DFT results

When a neutral Va_N center (site 4 of 4) in Ti4NbCN4 (space group R3m, #160) (40 atoms per supercell, pure elements as reference) is calculated with r2SCAN, the E_f is 2.29 eV.

When a neutral Va_Sr center in SrNiGe3 (space group I4mm, #107) (25 atoms per supercell, pure elements as reference) is calculated with r2SCAN, the E_f is 3.27 eV.

We ran r2SCAN+rVV10 on a neutral In-on-Cu antisite in Cu2InO4 (space group I41/a) (28-atom cell, from the pure elements) (remark: doubtful: it includes the strain energy of another functional's geometry) and found that its E_f is -1.22 eV.

We ran r2SCAN on a neutral Mg_Cr center in MgCr2Te4 (space group Fd-3m, #227) (28 atoms per supercell, pure elements as reference) and found that its E_f is -0.27 eV.

We ran LDA on a neutral Va_In center (site 2 of 2) in AgCuIn4 (space group Cccm, #66) (36 atoms per supercell, pure elements as reference) (remark: doubtful: it includes the strain energy of another functional's geometry) and found that its E_f is 0.94 eV.

We ran r2SCAN+D3(BJ) on a neutral Va_N center in Zr6CN2 (space group P-31m, #162) (27 atoms per supercell, pure elements as reference) and found that its E_f is 4.56 eV.

When a neutral Al vacancy in MnCo2Al (space group P4/mmm) (32-atom cell, from the pure elements) is calculated with r2SCAN+rVV10 (remark: doubtful: it includes the strain energy of another functional's geometry), the E_f is 4.23 eV.

We ran SevenNet-l3i5 (machine-learned potential) on a neutral Va_Ga center (site 3 of 5) in Y3TiGa12 (space group P4/mmm, #123) (32 atoms per supercell, pure elements as reference) and found that its E_f is 0.64 eV.

We ran PBEsol on a neutral Va_B center in Al3BN2P2 (space group P-4m2, #115) (64 atoms per supercell, pure elements as reference) and found that its E_f is 1.94 eV.

We ran PBEsol on a neutral Va_Cr center in SrAgCrSe3 (space group P21/m, #11) (24 atoms per supercell, pure elements as reference) and found that its E_f is 2.10 eV.

When a neutral Pd_Te center (site 3 of 3) in Pt3PdTe8 (space group C2/m, #12) (36 atoms per supercell, pure elements as reference) is calculated with r2SCAN (remark: doubtful: the cell, or its vacuum, may be too small for this result), the E_f is 0.80 eV.

When a neutral Ga_Pd center in MgRhPdGa (space group F-43m, #216) (32 atoms per supercell, pure elements as reference) is calculated with MACE-MPA-0 (machine-learned potential), the E_f is 1.58 eV.

When a neutral Va_Mg center (site 2 of 2) in MgZn2O3 (space group Amm2, #38) (24 atoms per supercell, pure elements as reference) is calculated with LDA (remark: doubtful: it includes the strain energy of another functional's geometry), the E_f is 8.57 eV.

We ran PBEsol on a neutral Ga_Ti center in Ti2Ni2Ga (space group P4/mbm, #127) (30 atoms per supercell, pure elements as reference) and found that its E_f is 0.73 eV.

We ran PET-OMAD-S (machine-learned potential) on a neutral In_Pt center (site 3 of 4) in Pt9ZnIn2 (space group P4/mmm, #123) (24 atoms per supercell, pure elements as reference) and found that its E_f is 0.06 eV.

We ran r2SCAN+SOC on a neutral Va_Hf center in HfZrTiPd2Ni2As4 (space group Pm, #6) (44 atoms per supercell, pure elements as reference) (remark: doubtful: it includes the strain energy of another functional's geometry) and found that its E_f is 3.29 eV.

When a neutral Va_B center (site 3 of 5) in LiB6C (space group Amm2, #38) (64 atoms per supercell, pure elements as reference) is calculated with rev-vdW-DF2 (remark: doubtful: it includes the strain energy of another functional's geometry), the E_f is 4.92 eV.

When a neutral Va_Cu center in KCuH2 (space group I-42d, #122) (32 atoms per supercell, pure elements as reference) is calculated with r2SCAN, the E_f is 1.24 eV.

We ran HSE06 on a neutral Va_Nb center in Nb2MoRu (space group P4/mmm, #123) (32 atoms per supercell, pure elements as reference) (remark: doubtful: it includes the strain energy of another functional's geometry) and found that its E_f is 4.55 eV.

We ran PET-MAD-S 1.6 (machine-learned potential) on a neutral Zr_i center in SrZr2Pt2 (space group I4/mmm, #139) (25 atoms per supercell, pure elements as reference) and found that its E_f is 2.16 eV.

When a neutral Al_i center in BaPt4Al6 (space group P-6m2, #187) (33 atoms per supercell, pure elements as reference) is calculated with r2SCAN, the E_f is 2.21 eV.

When a neutral Hf vacancy (site 2 of 2) in Hf2ZrSiC4 (space group P3m1) (32-atom cell, from the pure elements) is calculated with SevenNet-l3i5+D3(BJ) (machine-learned potential), the E_f is 7.50 eV.

We ran r2SCAN on a neutral Va_Pt center (next to 1 Hf and 11 Pt) in HfPt8 (space group I4/mmm, #139) (27-atom supercell, Pt-rich conditions) and found that its E_f is 1.42 eV.

We ran PBEsol on a neutral Va_U center (site 1 of 2) in Ca3UO6 (space group R-3, #148) (40 atoms per supercell, pure elements as reference) and found that its E_f is 21.01 eV.